DFT results

MACE-MPA-0 (machine-learned potential) run on Cu7W [I4/mmm] finished: bulk modulus = 161 GPa